Computed values

Task: estimate the a search for surface states (r2SCAN+rVV10) result for tetragonal AlCuSiTe4 in I-4 (remark: may differ on a face or cut of like energy; a learned potential puts a cut that couldn't be used 0.05 J/m² lower).
Answer: calculated total in-gap energy width of surface states 1.01 eV

Task: estimate the DFT-r2SCAN result for the (10-11) surface of CsSc2ThTe2 in P-3m1.
Answer: WF 1.88 eV

Q: What does DFT-r2SCAN give for LuB2C2 in Pbam?
A: The shear modulus G is 158 GPa and the elastic modulus is 373 GPa.

Task: estimate the r2SCAN+rVV10 result for hexagonal CuSr2LiAs2 in P-6m2.
Answer: magnetization M 0.00 μ_B/atom

Task: estimate the DFT-r2SCAN result for the (011) surface of Mn3NiSb3 in Pnma.
Answer: E_surf 0.63 J/m²

Q: What does DFT-r2SCAN give for L12 CuNi3?
A: The V/N is 10.7 Å^3/atom.

Q: What does DFT-r2SCAN give for titanium dissolved at low concentration in FeSi-type CoSi?
A: The solution energy of Ti on the Si site is -0.68 eV, the ΔH_sol(Ti on Si site) at saturation is 1.10 eV, the relaxation volume of Ti on the Si site is 4.9 Å^3 and the binding energy between a vacancy and substitutional titanium on the silicon site is 0.23 eV.

Q: What does DFT-r2SCAN give for monoclinic Cu3AsSeS3 in Cm?
A: The V/N is 18.9 Å^3/atom.

Q: What does DFT-r2SCAN give for interstitial He in NaTaPd6 in P4/mmm?
A: The difference in total cell magnetic moment (with minus without one interstitial He atom) is 0.00 Bohr magnetons.

Task: estimate the the study of doping limits (r2SCAN, against HSE06's band edges) result for Mg3RuO4 in I-43m.
Answer: p-type Fermi-level pinning energy above the valence-band maximum -0.71 eV and n-type Fermi-level pinning position below the conduction band edge 4.82 eV

Task: estimate the r2SCAN+rVV10 result for tetragonal CdMg2Te3 in P42/mmc.
Answer: bulk modulus 31 GPa

Q: What does DFT-r2SCAN give for a dilute Cu solute in Ta3Si in P42/n?
A: The copper heat of solution is 0.32 eV, the ΔH_sol(Cu) at saturation is 0.60 eV, the change in crystal volume on incorporating a single copper impurity is -0.4 Å^3 and the solution enthalpy difference (at saturation minus from the element) is 0.28 eV.

Task: estimate the DFT-r2SCAN result for a H interstitial defect in tetragonal ReW4Si10 in I4/mmm.
Answer: H–host binding energy for a single guest atom -1.67 eV, lattice volume expansion due to a single hydrogen interstitial 4.5 Å^3 and difference in total cell magnetic moment (with minus without one interstitial H atom) 0.00 Bohr magnetons

Q: What does DFT-r2SCAN give for trigonal BiLaPbO6 in P312 (element: O)?
A: The formation energy of a surface O vacancy is -0.44 eV.

Q: What does rev-vdW-DF2 give for triclinic HgC8F15 in P-1?
A: The ΔHf is -1.08 eV per atom.

Q: What does DFT-HSE06 give for cubic AlCo4LiO8 in F-43m?
A: The magnetization M is 0.00 μ_B/atom.

Q: What does DFT-r2SCAN give for the (001) surface of tetragonal Be3Pd3Ni2 in P4/mmm (nonmagnetic calculation)?
A: The E_surf is 1.71 J/m².

Q: What does DFT-r2SCAN give for Nb6BiTe in Pm-3?
A: The D_calc is 9.90 g/cc, the energy relative to the most stable decomposition products is 8 meV atom⁻¹, the atomisation energy per atom is 5.51 eV per atom and the D(EF) is 0.42 per eV per atom.

Q: What does DFT-r2SCAN give for hexagonal Ti2KO2N in P63/mmc?
A: The shear modulus G is 102 GPa and the elastic modulus is 254 GPa.

Q: What does DFT-r2SCAN give for Ba3SiO4(O2) in C2/c?
A: The shear modulus G is 30 GPa and the elastic modulus is 77 GPa.

Q: What does DFT-r2SCAN give for monoclinic BeNa2SiSe4 in C2?
A: The D_calc is 3.55 g/cc, the energy relative to the most stable decomposition products is 26 meV atom⁻¹ and the atomisation energy per atom is 3.56 eV per atom.

Task: estimate the DFT-r2SCAN result for the (101) surface of tetragonal AlGa3Ni3 in I41/acd.
Answer: ΔE_ads of undissociated H2 at the r²SCAN level -0.34 eV

Task: estimate the r2SCAN+rVV10 result for VIn15P16 in I-43m (remark: the magnetic order is undecided).
Answer: largest site-resolved magnetic moment 1.68 Bohr magnetons, saturation magnetic polarisation Js 0.03 T and ferromagnetic stabilization energy relative to the lowest competing magnetic order -1 meV per magnetic atom

Task: estimate the RPBE result for the (001) surface of orthorhombic GaNb2Ge2Si in Pmma (slab: large).
Answer: Ead of O using RPBE 0.38 eV